Simulation summary

Q: What does HSEsol give for Y3AlHf2N4 (Cm) (remark: doubtful: it includes the strain energy of another functional's geometry)?
A: The alloy formation enthalpy from the R-3m parent compounds Al2HfN2 and Y2HfN2 is 25.61 meV per atom.

Task: estimate the PET-OMAD-S (machine-learned potential) result for Hf2Al3YN4 (Cm) (remark: doubtful: it includes the strain energy of another functional's geometry).
Answer: alloy formation enthalpy from the R-3m parent compounds Al2HfN2 and Y2HfN2 54.65 meV per atom